Calculated properties

Q: What does HSE06 (partly with r²SCAN force constants) + T-matrix and Boltzmann transport give for an iron-for-zinc substitution in ZnInGaO4 (indium gallium zinc oxide) (R3m) (ordered cell, q = +1, 5 unpaired spins, no phonon-electron scattering, n_def = 1e20 cm⁻³, isotropic average) (remark: the same calculation in r2SCAN missed its lab check on dopants that give free carriers; the defect's scattering is probably a little low; leaves out scattering by the defect's spin or reorientation; the real, disordered material conducts heat much less well; probably a little high, from the phonon mesh)?
A: The relative reduction in κ_ph (300 K) is 4.2 % and the defect-induced thermal resistivity at 300 K is 1.7 m K/kW.